compound; symmetry; case; theory; remark; magnetic moment [μB per atom]
VPd2Al; Fm-3m, no. 225; with the lattice vectors of VNi2Al; LDA (VWN); -; 0.0
CaCo2P2; I4/mmm, no. 139; -; r2SCAN meta-GGA; -; 0.3
Ti2Mn2Ru; R-3m, no. 166; -; r²SCAN+SOC; doubtful; 0.9
CuRh2Zn; I-4m2, no. 119; -; LAK; -; 0.3
NbFe4; I4/mmm, no. 139; -; TM; -; 1.6
Fe3PdO; Pm-3m, no. 221; -; SCAN; -; 1.7
hexagonal Mn3Sn; P6_3/mmc, no. 194; -; DFT (PBEsol); -; 1.2
Rb2MnCl5Br; I4mm; -; r²SCAN+rVV10; -; 0.3
LaFe2Al; R-3m, no. 166; -; mBEEF; -; 0.9
Na2NiPd2; C2/m, no. 12; -; SOGGA; -; 0.1
EuMg2Au; Cmcm, no. 63; -; HSE06 hybrid DFT; -; 1.8
FeRh2In; R-3m; -; mBEEF; not the ground state; 0.0